Simulation summary

Cd2MgSeTe2 (Cm), neutral Mg on the Cd site (MgCd) (site 3 of 4), 36 atoms/cell by HSE12 → calculated widest gap near the Fermi level 2.209 eV, calculated gap between filled and empty levels 2.209 eV